Relaxed structures from a DFT study of interstitial H near the interface of amorphous HfO2 on monolayer WS2

They can include metastable forms and reference structures, such as a clean host or a free molecule. Learned potentials proposed many of the starting structures, and made any amorphous part.

A periodic cell (H9Hf46O96S32W16, charge -1), relaxed in HSE06+D3(BJ):
199
Lattice="12.6808 0 0 0 10.9819 0 0 0 19.6542" pbc="T T T"
S 1.169 1.181 1.534
S 4.337 1.186 1.538
S 7.513 1.185 1.54
S 2.751 3.91 1.526
S 5.919 3.925 1.524
S 9.114 3.923 1.546
S 12.258 3.909 1.522
S 1.173 6.667 1.498
S 4.331 6.684 1.532
S 7.515 6.682 1.527
S 10.684 6.675 1.514
S 2.763 9.431 1.525
S 12.277 9.437 1.518
S 10.688 1.198 1.576
S 5.925 9.425 1.551
S 9.097 9.442 1.57
W 2.753 0.271 3.091
W 5.922 0.271 3.094
W 9.089 0.282 3.109
W 12.279 0.264 3.098
W 1.167 3.017 3.081
W 4.34 3.016 3.093
W 7.507 3.021 3.081
W 10.69 3.032 3.123
W 2.753 5.75 3.059
W 12.276 5.75 3.054
W 5.926 5.761 3.069
W 9.097 5.766 3.074
W 1.177 8.499 3.063
W 4.338 8.508 3.086
W 7.502 8.501 3.091
W 10.705 8.503 3.069
S 1.171 1.185 4.64
S 4.336 1.185 4.643
S 7.495 1.199 4.646
S 2.757 3.939 4.632
S 5.926 3.941 4.628
S 9.083 3.951 4.643
S 12.287 3.959 4.64
S 1.178 6.667 4.609
S 4.337 6.666 4.617
S 7.509 6.671 4.624
S 10.692 6.67 4.61
S 2.749 9.411 4.631
S 5.921 9.418 4.648
S 9.105 9.395 4.614
S 12.288 9.402 4.615
S 10.684 1.189 4.653
H 9.023 10.12 6.694
H 11.274 7.484 6.983
H 9.009 3.436 7.146
O 2.49 2.089 7.241
O 11.927 10.703 7.272
O 12.061 2.607 7.357
O 12.146 7.569 7.376
O 9.175 10.794 7.36
Hf 10.735 1.22 7.542
H 6.309 5.479 7.48
O 1.615 4.82 7.64
O 6.737 6.342 7.584
O 3.648 6.676 7.677
O 5.346 3.943 7.834
O 4.322 9.863 7.831
O 8.946 2.854 7.917
O 1.923 9.847 7.98
Hf 3.113 0.587 8.339
O 5.192 1.154 8.275
Hf 3.613 4.786 8.325
O 11.026 5.055 8.349
Hf 1.048 2.914 8.352
Hf 12.672 9.341 8.431
O 7.581 9.029 8.499
Hf 0.119 5.881 8.586
Hf 3.264 8.296 8.641
Hf 6.616 2.648 8.681
Hf 5.995 10.267 8.861
O 1.302 7.587 9.067
O 7.517 0.723 9.26
O 1.08 1.188 9.331
Hf 7.231 7.1 9.283
O 10.476 0.762 9.443
O 10.729 8.895 9.431
Hf 9.117 10.101 9.424
O 9.133 6.485 9.451
O 2.978 3.269 9.619
O 7.516 4.441 9.585
Hf 9.64 4.456 9.626
O 5.324 8.153 9.573
O 0.571 4.315 9.899
O 3.748 5.588 10.205
O 3.203 0.243 10.341
O 0.478 9.776 10.379
O 5.984 2.591 10.544
O 12.228 6.602 10.471
O 11.13 3.245 10.608
O 3.082 8.353 10.751
O 5.825 10.609 10.796
O 8.475 8.587 10.874
O 8.579 2.69 11.031
Hf 10.247 7.404 10.963
O 6.513 6.271 11.092
Hf 1.213 0.607 11.226
Hf 0.904 8.011 11.197
Hf 10.333 1.612 11.331
Hf 4.647 7.054 11.296
O 8.897 10.976 11.328
O 10.293 5.396 11.388
Hf 7.127 1.118 11.453
Hf 3.003 4.042 11.502
Hf 6.888 4.21 11.584
Hf 12.234 4.724 11.661
Hf 4.081 10.262 11.887
O 1.548 5.447 11.992
O 1.843 2.37 12.149
O 11.673 8.322 12.14
O 12.072 0.822 12.2
O 4.942 4.257 12.322
O 5.233 8.651 12.522
O 2.122 10.315 12.508
Hf 8.308 9.357 12.791
O 4.621 0.724 13.033
O 8.249 4.741 13.049
O 9.329 7.459 13.008
O 1.573 7.949 13.035
O 6.918 2.495 13.061
O 3.796 6.574 13.095
O 7.179 10.934 13.206
O 9.854 1.761 13.305
O 12.364 3.65 13.398
O 10.002 9.893 13.537
O 2.85 4.103 13.734
O 12.244 6.222 13.661
Hf 1.832 6.131 14.01
Hf 11.112 8.008 14.08
Hf 11.23 0.435 14.153
Hf 1.384 2.698 14.225
O 6.092 6.016 14.166
Hf 8.606 3.096 14.302
Hf 8.117 6.359 14.416
Hf 5.024 7.76 14.358
O 7.228 8.381 14.406
Hf 1.664 9.528 14.397
Hf 5.954 0.981 14.467
Hf 4.712 4.541 14.458
O 12.308 9.663 14.538
O 1.777 0.626 14.697
O 3.619 9.179 14.846
O 10.061 6.245 15.15
O 4.821 2.573 15.162
Hf 11.655 4.854 15.204
O 12.484 1.817 15.355
O 1.013 4.647 15.363
O 3.577 6.021 15.423
O 1.407 7.626 15.366
O 10.253 3.35 15.458
O 7.875 4.61 15.526
O 7.571 1.88 15.551
O 5.757 10.4 15.689
O 10.213 0.614 15.808
O 10.004 8.77 15.883
O 2.286 2.663 16.213
O 12.046 6.628 16.425
O 5.305 7.887 16.377
O 7.904 7.008 16.488
O 5.351 4.606 16.578
Hf 7.119 8.972 16.582
O 1.707 9.745 16.642
Hf 1.328 0.793 16.741
Hf 3.96 9.608 16.862
Hf 11.273 2.151 17.046
Hf 4.262 2.544 17.124
Hf 10.237 7.181 17.131
O 11.862 4.146 17.182
Hf 0.893 7.823 17.239
O 8.121 10.598 17.155
O 3.386 0.605 17.348
Hf 7.256 5.147 17.342
Hf 10.297 10.25 17.346
O 12.103 0.148 17.376
Hf 3.867 6.1 17.431
Hf 7.787 1.627 17.517
Hf 1.239 4.064 17.534
O 1.76 6.067 17.723
O 3.155 8.038 17.84
O 5.846 1.651 17.936
O 0.519 2.206 18.028
O 11.653 8.509 17.964
O 7.87 3.508 18.149
O 3.358 4.117 18.062
O 9.785 1.336 18.198
O 9.222 5.725 18.244
O 5.718 9.543 18.151
O 9.017 8.589 18.255
O 5.733 6.164 18.528
H 5.902 10.427 18.491
H 9.603 4.934 18.63
H 5.908 6.935 19.072
H 8.922 8.522 19.206
H 0.992 4.393 19.422

A periodic cell (H9Hf46O96S32W16, charge -1), relaxed in HSE06+D3(BJ):
199
Lattice="12.6808 0 0 0 10.9819 0 0 0 19.6542" pbc="T T T"
S 1.255 1.415 1.518
S 4.415 1.418 1.522
S 7.588 1.417 1.511
S 10.77 1.429 1.525
S 9.187 4.145 1.51
S 12.355 4.146 1.508
S 2.832 4.151 1.533
S 6.003 4.153 1.514
S 1.262 6.897 1.498
S 4.41 6.916 1.527
S 7.589 6.903 1.499
S 10.768 6.889 1.488
S 2.85 9.664 1.506
S 6.003 9.662 1.527
S 9.179 9.675 1.519
S 12.362 9.663 1.482
W 9.175 5.985 3.045
W 12.357 5.985 3.049
W 1.259 8.733 3.04
W 10.782 8.729 3.028
W 2.834 0.502 3.075
W 6.004 0.504 3.073
W 9.174 0.511 3.064
W 12.354 0.492 3.064
W 1.25 3.239 3.082
W 4.423 3.244 3.075
W 7.594 3.248 3.061
W 10.77 3.255 3.072
W 2.838 5.989 3.069
W 6.008 5.991 3.058
W 4.423 8.742 3.071
W 7.587 8.732 3.053
S 1.24 1.401 4.621
S 4.42 1.414 4.628
S 7.588 1.422 4.619
S 10.757 1.411 4.618
S 2.844 4.163 4.629
S 6.013 4.168 4.613
S 9.176 4.171 4.615
S 12.352 4.177 4.62
S 1.255 6.909 4.604
S 4.428 6.906 4.615
S 7.597 6.906 4.6
S 10.759 6.904 4.579
S 2.829 9.644 4.613
S 6.015 9.649 4.623
S 9.191 9.627 4.567
S 12.361 9.627 4.581
H 9.042 10.111 6.712
H 11.249 7.434 6.968
O 2.485 2.044 7.235
H 9.013 3.404 7.162
O 11.873 10.669 7.269
O 12.046 2.577 7.35
O 12.121 7.525 7.358
O 9.143 10.786 7.386
H 6.308 5.428 7.483
Hf 10.708 1.206 7.587
O 1.597 4.779 7.634
O 6.745 6.288 7.585
O 3.633 6.624 7.68
O 5.333 3.889 7.837
O 4.301 9.81 7.843
O 8.947 2.805 7.918
O 1.895 9.797 7.963
Hf 3.088 0.537 8.339
O 5.173 1.1 8.283
Hf 1.035 2.871 8.348
Hf 3.596 4.731 8.321
O 10.989 5.022 8.338
Hf 12.636 9.297 8.405
O 7.569 8.985 8.526
Hf 0.092 5.833 8.584
Hf 3.233 8.244 8.642
Hf 6.592 2.592 8.701
Hf 5.974 10.218 8.874
O 1.269 7.543 9.059
O 7.498 0.673 9.288
O 1.053 1.135 9.313
Hf 7.217 7.053 9.289
O 10.707 8.843 9.431
O 10.465 0.722 9.48
O 9.111 6.44 9.471
Hf 9.106 10.057 9.453
O 2.952 3.208 9.606
O 7.509 4.367 9.597
Hf 9.626 4.414 9.631
O 5.302 8.093 9.579
O 0.521 4.264 9.874
O 3.743 5.513 10.207
O 3.167 0.182 10.34
O 0.426 9.736 10.351
O 12.207 6.554 10.475
O 5.96 2.534 10.563
O 11.093 3.19 10.617
O 3.053 8.285 10.747
O 5.783 10.566 10.802
O 8.472 8.544 10.906
Hf 10.231 7.353 10.995
O 8.549 2.624 11.083
O 6.501 6.212 11.095
Hf 1.167 0.539 11.208
Hf 0.855 7.985 11.186
Hf 4.628 6.989 11.289
Hf 10.316 1.564 11.384
O 10.266 5.343 11.393
O 8.888 10.926 11.361
Hf 7.107 1.055 11.476
Hf 3.017 3.951 11.503
Hf 6.886 4.146 11.603
Hf 12.212 4.673 11.667
Hf 4.042 10.2 11.888
O 1.551 5.324 11.983
O 1.818 2.289 12.115
O 12.059 0.762 12.236
O 11.647 8.276 12.166
O 4.944 4.211 12.333
O 5.207 8.594 12.507
O 2.068 10.225 12.483
Hf 8.326 9.297 12.83
O 9.307 7.391 13.046
O 1.516 7.864 13.019
O 4.565 0.643 13.063
O 6.882 2.411 13.097
O 8.225 4.655 13.084
O 3.767 6.535 13.108
O 7.139 10.844 13.21
O 9.845 1.699 13.363
O 12.294 3.529 13.371
O 12.196 6.095 13.567
O 10.002 9.84 13.587
O 2.864 3.97 13.707
Hf 1.842 6.054 13.97
Hf 11.105 7.901 14.144
Hf 11.227 0.387 14.23
Hf 1.342 2.589 14.165
O 6.041 5.947 14.188
Hf 5.006 7.712 14.339
Hf 8.565 2.999 14.363
Hf 8.071 6.272 14.436
O 7.185 8.298 14.422
Hf 1.624 9.443 14.38
Hf 5.924 0.872 14.484
Hf 4.705 4.426 14.484
O 12.279 9.572 14.611
O 1.671 0.54 14.671
O 3.585 9.131 14.825
Hf 11.597 4.742 15.127
O 9.996 6.096 15.147
O 4.828 2.47 15.199
O 0.999 4.561 15.254
O 1.499 7.532 15.348
O 12.465 1.817 15.437
O 3.502 5.823 15.449
O 7.784 4.51 15.54
O 7.543 1.748 15.582
O 10.184 3.267 15.563
O 5.694 10.282 15.695
O 10.208 0.536 15.869
O 9.945 8.658 15.9
O 2.297 2.582 16.12
O 12.007 6.724 16.153
O 5.213 7.761 16.37
O 7.866 6.912 16.519
O 5.319 4.51 16.622
Hf 7.051 8.845 16.585
O 1.645 9.684 16.635
Hf 1.233 0.75 16.739
Hf 3.89 9.528 16.85
Hf 4.241 2.436 17.143
O 11.944 4.234 17.067
Hf 10.227 7.076 17.118
O 8.06 10.433 17.127
Hf 0.866 7.746 17.197
O 3.314 0.534 17.33
Hf 11.184 2.199 17.277
Hf 1.271 4.01 17.254
Hf 7.254 5.029 17.38
Hf 3.854 6.014 17.427
Hf 10.266 10.188 17.383
O 12.069 0.171 17.522
Hf 7.734 1.467 17.554
O 1.657 5.947 17.791
O 3.083 7.933 17.815
O 5.781 1.487 17.965
O 0.567 2.286 18.043
O 11.69 8.37 17.968
O 3.285 4.022 18.052
O 7.77 3.351 18.161
O 9.281 5.521 18.158
O 5.633 9.415 18.153
O 9.662 1.052 18.267
O 9.072 8.47 18.314
H 9.742 4.696 18.437
O 5.706 6.076 18.539
H 5.822 10.294 18.502
H 10.601 3.259 18.794
H 5.875 6.856 19.072
H 9.035 8.327 19.26

A periodic cell (H17Hf92O192S64W32, charge +1), relaxed in HSE06+D3(BJ):
397
Lattice="12.6809 10.9819 0 -12.6808 10.9819 0 0 0 19.6542" pbc="T T T"
S -5.119 6.827 1.528
S -1.936 6.813 1.522
S 1.232 6.817 1.533
S 7.561 6.832 1.536
S -0.346 9.583 1.512
S 2.821 9.583 1.535
S -5.126 12.318 1.537
S 1.228 12.317 1.544
S 4.388 12.318 1.549
S -6.714 15.057 1.541
S -3.521 15.056 1.544
S -0.35 15.058 1.542
S 5.975 15.056 1.539
S -1.938 17.805 1.534
S 1.231 17.812 1.541
S 1.21 1.322 1.622
S -3.515 4.065 1.557
S -0.348 4.062 1.566
S 2.796 4.064 1.574
S 4.379 6.833 1.556
S -9.867 9.585 1.558
S -6.713 9.58 1.56
S -3.532 9.591 1.553
S 5.976 9.579 1.562
S 9.147 9.596 1.585
S -8.303 12.315 1.563
S -1.937 12.326 1.56
S 7.562 12.315 1.551
S 10.744 12.319 1.596
S 2.805 15.056 1.559
S 4.379 17.82 1.557
S -0.352 20.569 1.551
W -0.365 0.402 3.146
W -1.938 3.177 3.129
W 1.223 3.165 3.147
W -6.701 5.912 3.084
W -3.534 5.914 3.077
W -0.352 5.911 3.088
W 2.81 5.908 3.102
W 5.978 5.911 3.087
W 7.551 8.65 3.099
W -8.287 8.66 3.109
W -5.126 8.652 3.084
W -1.926 8.651 3.059
W 1.231 8.655 3.071
W 4.391 8.661 3.101
W -9.869 11.397 3.135
W -6.706 11.405 3.104
W -3.539 11.414 3.092
W -0.351 11.393 3.092
W 2.805 11.404 3.102
W 5.972 11.406 3.106
W 9.136 11.414 3.123
W -8.286 14.145 3.111
W -5.119 14.15 3.083
W 1.225 14.141 3.109
W 4.395 14.146 3.1
W -1.936 14.16 3.103
W 7.56 14.15 3.092
W -3.536 16.894 3.08
W -0.352 16.892 3.088
W 2.81 16.891 3.1
W -1.93 19.631 3.09
W 1.23 19.635 3.097
S -3.544 4.101 4.649
S -5.115 6.828 4.63
S -1.951 6.831 4.615
S 1.23 6.835 4.639
S 4.401 6.826 4.645
S 7.564 6.821 4.638
S -3.521 9.549 4.596
S 9.149 9.543 4.623
S -0.347 9.551 4.611
S 2.8 9.566 4.643
S -5.121 12.328 4.646
S -1.951 12.316 4.64
S 1.214 12.304 4.649
S -6.692 15.07 4.641
S -3.536 15.072 4.639
S -0.353 15.078 4.649
S 5.981 15.072 4.639
S -1.952 17.796 4.627
S 1.232 17.802 4.648
S 4.404 17.802 4.645
S 1.217 1.32 4.688
S -0.358 4.112 4.672
S 2.827 4.091 4.673
S -9.871 9.555 4.667
S -6.693 9.57 4.658
S 5.975 9.57 4.66
S -8.277 12.319 4.671
S 4.387 12.319 4.656
S 7.543 12.332 4.662
S 10.715 12.321 4.678
S 2.818 15.063 4.655
S -0.35 20.516 4.65
H -3.669 10.121 6.689
H 9.012 10.114 6.708
H -1.42 7.436 6.967
H -1.427 18.428 6.989
H -3.677 3.403 7.154
O -10.197 13.043 7.245
O 2.473 13.022 7.226
H -3.681 14.4 7.152
O -0.798 10.673 7.267
O 11.884 10.674 7.289
O -0.634 13.565 7.338
O -0.639 2.581 7.357
O -0.551 7.525 7.367
O -3.54 10.792 7.363
O 9.139 10.786 7.382
O -0.553 18.514 7.378
H -6.4 16.418 7.456
H 6.291 16.417 7.47
O 1.584 4.777 7.639
O -5.966 6.3 7.579
O 6.718 6.295 7.562
Hf -1.969 12.189 7.55
Hf 10.707 12.186 7.572
O 1.594 15.761 7.626
O 3.62 6.622 7.669
O 3.629 17.62 7.664
O -8.382 9.819 7.837
O 4.294 9.809 7.829
O -7.361 14.882 7.824
O 5.321 14.879 7.817
O -3.744 13.814 7.919
O 8.941 13.8 7.922
O -10.782 9.797 7.976
O 1.892 9.793 7.964
Hf 3.584 4.733 8.314
O -1.684 5.025 8.348
Hf -9.593 11.524 8.334
Hf 3.082 11.517 8.326
O -7.516 12.097 8.275
O 5.161 12.082 8.271
Hf 1.034 13.853 8.335
Hf 3.59 15.731 8.302
O -1.674 16.001 8.347
Hf 1.028 2.87 8.353
Hf -0.043 9.302 8.406
Hf -0.034 20.285 8.424
O -5.129 9.001 8.492
O 7.557 8.983 8.504
Hf 0.096 5.839 8.584
Hf -9.436 8.247 8.646
Hf 3.234 8.242 8.631
Hf 0.101 16.821 8.576
Hf -6.094 13.595 8.678
Hf 6.573 13.582 8.674
Hf -6.712 10.239 8.859
Hf 5.966 10.216 8.855
O 1.275 7.541 9.073
O 1.287 18.519 9.074
O 1.054 1.129 9.313
Hf 7.202 7.045 9.265
Hf -5.486 7.078 9.27
O -5.189 11.675 9.264
O 7.481 11.663 9.278
O 1.044 12.121 9.308
O -3.589 6.435 9.448
O -1.986 8.845 9.413
Hf -3.586 10.069 9.413
Hf 9.092 10.06 9.43
O -2.225 11.709 9.448
O -3.573 17.427 9.444
O -1.981 19.835 9.432
O 10.446 11.708 9.47
O 2.951 3.219 9.62
Hf -3.071 4.417 9.611
O -7.388 8.102 9.587
O 5.292 8.092 9.568
O 2.962 14.202 9.594
O -5.195 15.388 9.581
Hf -3.068 15.401 9.613
O 7.489 15.351 9.582
O 0.538 4.264 9.898
O 0.563 15.251 9.895
O 3.712 5.538 10.204
O 3.711 16.53 10.192
O -9.509 11.172 10.341
O 3.154 11.171 10.333
O 0.429 9.729 10.359
O 0.446 20.701 10.377
O -0.472 6.553 10.479
O -6.723 13.538 10.544
O 5.942 13.528 10.544
O -0.479 17.535 10.464
O -1.59 3.197 10.609
O -1.576 14.186 10.591
O 3.052 8.306 10.751
O -6.89 10.583 10.795
O 5.773 10.556 10.79
O 3.062 19.278 10.77
Hf -2.465 7.356 10.938
O -4.233 8.543 10.86
O 8.45 8.543 10.879
O -4.131 13.64 11.038
Hf -2.46 18.341 10.952
O -6.192 6.222 11.082
O 6.487 6.225 11.089
O 8.535 13.622 11.078
Hf 0.882 7.977 11.186
Hf -11.494 11.517 11.2
Hf 1.165 11.525 11.196
Hf 0.885 18.934 11.191
Hf -8.063 6.985 11.306
Hf 4.622 6.999 11.281
O -3.808 10.933 11.324
O 8.861 10.931 11.342
Hf -2.38 12.562 11.326
Hf 10.284 12.558 11.346
O -2.416 5.352 11.383
Hf 7.079 12.043 11.441
Hf -5.575 12.062 11.444
O -2.414 16.335 11.387
Hf 2.981 3.989 11.495
Hf 2.964 14.974 11.469
Hf -0.482 4.669 11.646
Hf 6.851 15.149 11.567
Hf -5.819 15.152 11.582
Hf -0.475 15.658 11.637
Hf -8.627 10.204 11.879
Hf 4.022 10.197 11.869
O 1.51 5.383 12.004
O 1.525 16.396 11.982
O 1.811 2.303 12.129
O -1.038 8.273 12.129
O 1.804 13.29 12.113
O -1.029 19.243 12.143
O -0.636 0.776 12.202
O -0.643 11.771 12.204
O -7.768 15.191 12.329
O 4.902 15.228 12.308
O -7.438 8.605 12.501
O 5.186 8.598 12.521
O -10.594 10.243 12.498
O 2.056 10.235 12.493
Hf -4.416 9.305 12.768
Hf 8.274 9.306 12.783
O -3.389 7.405 13.003
O 1.531 7.877 13.048
O 4.55 11.63 13.044
O -3.39 18.391 13.017
O 1.548 18.862 13.04
O -4.476 4.689 13.055
O 3.761 6.511 13.096
O -8.12 11.626 13.075
O -5.798 13.422 13.072
O 6.86 13.422 13.078
O -4.465 15.679 13.061
O -5.539 10.88 13.191
O 7.13 10.876 13.196
O 3.798 17.522 13.163
O -2.871 12.701 13.306
O 9.843 12.705 13.347
O -0.338 3.608 13.413
O -0.353 14.585 13.384
O -2.731 9.848 13.539
O 9.977 9.834 13.529
O 2.81 4.028 13.733
O -0.481 6.162 13.719
O 2.806 15.015 13.699
O -0.455 17.159 13.7
Hf 1.807 6.077 13.992
Hf -1.629 7.997 14.047
Hf 1.81 17.055 14.001
Hf 11.233 11.327 14.112
Hf -1.498 11.383 14.143
Hf -1.606 18.936 14.071
Hf 1.343 2.605 14.163
O -6.612 5.963 14.22
O 6.061 5.964 14.167
Hf 1.345 13.592 14.155
Hf -7.615 7.75 14.343
Hf 4.98 7.697 14.339
Hf -4.117 14.027 14.307
Hf 8.529 14.009 14.273
Hf -4.579 6.297 14.43
O -5.456 8.315 14.413
O 7.181 8.328 14.411
Hf 1.598 9.461 14.397
Hf 5.897 11.896 14.447
Hf -4.595 17.293 14.422
Hf 1.646 20.43 14.385
Hf 4.68 4.484 14.463
O -0.425 9.636 14.514
Hf -6.75 11.893 14.464
Hf 4.664 15.473 14.456
O -0.389 20.579 14.549
O -10.949 11.531 14.672
O 1.737 11.529 14.68
O -9.085 9.097 14.843
O 3.538 9.063 14.861
Hf -1.038 4.83 15.224
O -2.604 6.233 15.177
O -7.852 13.507 15.194
O 4.808 13.504 15.153
Hf -1.084 15.783 15.203
O -2.634 17.202 15.165
O 0.969 15.549 15.344
O -0.231 1.735 15.369
O 0.998 4.596 15.386
O 3.502 5.943 15.432
O 1.217 7.525 15.393
O -0.216 12.746 15.357
O 1.387 18.526 15.386
O -2.465 3.358 15.471
O -4.812 4.542 15.528
O -2.455 14.269 15.466
O -4.789 15.563 15.542
O 3.466 16.815 15.496
O -5.129 12.798 15.563
O 7.551 12.761 15.561
O -6.92 10.296 15.666
O 5.684 10.327 15.679
O -2.475 11.535 15.828
O 10.21 11.458 15.796
O -2.655 8.706 15.899
O 10.031 8.724 15.908
O 2.26 2.588 16.126
O 2.284 13.583 16.123
O -7.397 7.805 16.374
O 5.23 7.788 16.38
O -4.785 6.94 16.512
O 7.899 7.003 16.529
Hf 7.031 8.913 16.549
O -7.298 15.617 16.546
O -0.641 17.494 16.52
Hf -5.577 8.906 16.599
O -11.01 9.697 16.645
O 1.65 9.675 16.64
O 5.325 15.497 16.613
O -0.671 6.274 16.737
Hf -11.36 11.696 16.711
Hf 1.297 11.713 16.725
Hf -8.731 9.5 16.844
Hf -1.663 2.079 16.917
Hf 3.884 9.537 16.855
Hf -1.431 13.08 17.053
Hf -8.42 13.392 17.132
Hf 4.235 13.449 17.11
Hf -2.435 18.125 17.144
Hf -2.461 7.107 17.164
O 8.111 10.446 17.19
O -4.563 10.519 17.185
O -9.259 11.486 17.226
O -0.822 15.058 17.179
O -0.628 3.733 17.343
Hf -5.442 5.053 17.348
Hf 0.88 7.71 17.289
O 3.339 11.523 17.316
Hf 1.253 14.975 17.313
Hf 0.902 18.71 17.263
Hf 1.366 4.03 17.35
Hf 3.927 6.06 17.424
Hf -2.38 10.189 17.355
Hf 10.33 10.177 17.394
O -0.588 11.127 17.432
Hf -5.416 16.088 17.359
Hf -4.896 12.548 17.528
Hf 7.69 12.471 17.529
Hf 3.844 16.965 17.468
O 12.117 11.368 17.564
O 3.068 7.955 17.82
O 3.097 18.902 17.805
O 1.776 5.925 17.86
O -0.991 8.463 17.902
O 1.695 16.899 17.886
O -0.927 19.552 17.894
O 3.405 4.056 17.993
O 5.77 12.537 17.968
O -6.841 12.552 17.959
O 0.583 13.202 18.026
O 5.637 9.437 18.143
O -6.992 9.459 18.148
O 7.858 14.366 18.099
O 3.283 14.979 18.065
O 9.69 12.206 18.184
O -2.911 12.276 18.207
O -4.834 14.431 18.152
O -3.442 16.652 18.238
O -3.484 5.634 18.253
O -3.616 8.523 18.302
O 1.383 2.138 18.355
O 9.222 8.548 18.396
O -6.972 6.064 18.544
H -6.813 10.337 18.508
O 5.745 6.117 18.558
H 5.818 10.285 18.561
H -3.057 15.863 18.625
H -3.12 4.883 18.727
H -6.797 6.807 19.125
H 5.924 6.876 19.118
H 0.932 1.896 19.167
H 9.277 8.409 19.342
H -3.731 8.463 19.251
